First-principles data

When Ta5Zr (space group P2/m) is calculated with mBEEF, the electronic density of states near the Fermi level (within about 0.4 eV) is 1.379 states/eV per atom. When ZnPbSn2P3Sb (space group P1) ((100) biaxial strain, ε = -1%) is calculated with GAM, the elastic strain energy is 0.940 meV/atom and the ⟨σ∥⟩ (tension positive) is -0.521 GPa. We ran AM05 on In7N2P4As (space group R3m) (remark: doubtful: it includes the strain energy of another functional's geometry) and found that its E_f is -0.03 eV atom⁻¹. We ran r²SCAN on SrMg2Sn2 (space group I4/mmm) and found that its e-ph resistivity at 300 K (I ∥ ab) is 46.38 μΩ-cm, its phonon-limited resistivity along the c axis at 300 K is 53.03 μΩ-cm, its λ is 0.310 and its electron mean free path at 300 K is 9.233 nm. We ran r²SCAN on In5N3P2 (space group R3m) and found that its electronic density of states near the Fermi level (within about 0.2 eV) is 0.065 states/eV per atom. We ran GGA-PBEsol on ScZrP (space group P4/nmm) (cell parameters taken from ScTiP) and found that its electronic density of states near the Fermi level (within about 0.2 eV) is 0.722 states/eV per atom, its Drude plasma energy ħω_p averaged over directions is 3.660 eV, its Drude plasma frequency for light polarized in the basal plane is 3.890 eV, its free-carrier plasma energy in the c direction is 3.152 eV, its direction-averaged resistivity scaling figure of merit (ρ0λ) is 13.68 10⁻¹⁶ Ω m² and its ρ0λ within the basal plane is 12.24 10⁻¹⁶ Ω m². We ran MS0 on NiRhF6 (space group R-3) ((0001) biaxial strain, ε = -2.4%) and found that its maximum local spin moment is 1.794 Bohr magnetons. We ran DFT-LDA on Be2TeO (space group Cmmm) and found that its lowest photon energy hν with α ≥ 10 μm⁻¹ is 3.239 eV, its 589 nm reflectivity is 21.98 %, its index of refraction at 589 nm is 2.764, its k at 589 nm is 0.049, its index of refraction at 193 nm is 2.335 and its k at 193 nm is 1.984.